DFT results

1. gaseous CrOBr3, name: tribromooxochromium: ωB97M-V//ωB97X-D3(BJ) contribution of chromium 3d atomic orbitals to the molecular orbital that loses an electron on vertical ionization 54 %, contribution of bromine 4p atomic orbitals to the molecular orbital that loses an electron on vertical ionization 39 %, √⟨r²⟩ of the orbital emptied upon vertical ionization 1.6 angstrom
2. interstitial H in amorphous Ga2O3, 180-atom sample no. 4: HSE06 (relaxed in HSE06) + transition-state theory with r2SCAN prefactors (remark: a learned potential made the glass; the activation energy is too high, to judge by measurements) lg(D / cm² s⁻¹) at 100 °C, Fermi level at EC, with trapping at charge -1 -20.9, lg(D / cm² s⁻¹) at 200 °C, Fermi level at EC, with trapping at charge -1 -16.8, lg(D / cm² s⁻¹) at 300 °C, Fermi level at EC, with trapping at charge -1 -14.1, lg(D / cm² s⁻¹) at 400 °C, Fermi level at EC, with trapping at charge -1 -12.2
3. P42/nmc-phase HfO2 with 6.25% Al cation substitution, charge-compensated by vacancies on 1.56% of O sites, plus uncompensated vacancies on another 1.56% of O sites, stress-free, one quasi-random Hf30Al2O62 cell: r2SCAN meta-GGA (remark: not checked against measurements; the tetragonal cell is distorted, and is tetragonal only on average; the cell is held, and may deform if free) average high-frequency dielectric constant ε∞ 4.76
4. clean ruthenium (0001) surface, MoO2Br2 adsorbed, 1.01 nm² cell: r2SCAN+rVV10 (remark: the adsorbed molecule has a nearly broken bond) energy of molecular adsorption, with negative values meaning bound -4.28 eV
5. elementary step CH3NH* + * → CH3N* + H* on Mo(110): harmonic transition-state theory on rev-vdW-DF2 (remark: this method missed its lab check on barriers) log10(kf/s⁻¹) at 200 °C 10.8, log10(kf/s⁻¹) at 300 °C 11.3, log10(kf/s⁻¹) at 400 °C 11.6, base-10 logarithm of the per-site reverse rate constant in s⁻¹ at 300 °C and unit coverages 0.8
6. reaction Al(CH3)(Cp)* → Al(Cp)* + CH3* on Al-terminated θ-CuAl2(001): RPBE//rev-vdW-DF2 (remark: a bond is so stretched that an adsorbate may be little more than its pieces; the barrier may be far too high, as the path may not begin at the reactant's lowest pose; the path may not begin at the reactant's pose) barrier height from the adsorbed reactant to the transition state 0.35 eV
7. amorphous InGaZnO4 with a low mass density of 4.75 g cm⁻³, O atom (bonded to 1 Ga and 2 Zn at 1.82 to 1.96 Å), defect-free, quenched sample 5: r2SCAN with semicore states (remark: such values missed their lab check; a learned potential made the glass) C_Q (e²qQ/h) of ¹⁷O -4.94 MHz
8. Gd-doped layered hexagonal AlN (33.3% of cation sites, layers held flat), clamped to the wurtzite phase's (0001) plane at -1% biaxial strain, one quasi-random Al32Gd16N48 cell: r2SCAN+rVV10 mean Bader charge on Al atoms 2.48 e, mean Bader charge on Gd atoms 1.86 e, mean Bader charge on N atoms -2.27 e
9. reaction Ir(acac)3(g) + 9/2 N2H4(g) → Ir(s) + 9 HCN(g) + 6 CO(g) + 15 H2(g), acac: acetylacetonate: ωB97M-V with measured sublimation enthalpies (remark: this method missed its lab check) ΔrH(298 K) 13.67 eV
10. beryllium–phosphorus neutral-atom pair in isolation, lowest electronic state found, classical scattering by the repulsive part of the potential, P striking Be at rest, by laboratory energy: scalar-relativistic r2SCAN (remark: not checked against measurements) stopping cross section due to elastic nuclear collisions at 444 eV 251 eV Å², stopping cross section due to elastic nuclear collisions at 1331 eV 359 eV Å², stopping cross section due to elastic nuclear collisions at 4437 eV 464 eV Å², stopping cross section due to elastic nuclear collisions at 13311 eV 451 eV Å²
11. tungsten disilicide (112) surface (space group I4/mmm), C11b structure, 15.7 Å slab, relaxed in the 1×1 cell, cut between atomic planes 0.67 Å apart, with Si outermost on both sides, for the outermost Si atom: r2SCAN meta-GGA z − z_bulk (z along the outward surface normal) 0.12 angstrom, magnitude of the lateral shift from the unrelaxed bulk position 0.42 angstrom, Bader charge -0.15 e, nearest-neighbor Si-Si distance 2.332 angstrom
12. an extra Rb atom in organosilicate glass (SiCOH) with CH2 as a quarter of its bridges, charge +1, mean over cells: PBEsol on r2SCAN geometries (remark: not checked against measurements; the glass is a bond-switching model) barrier to diffuse 10 Å from its lowest-energy site 1.20 eV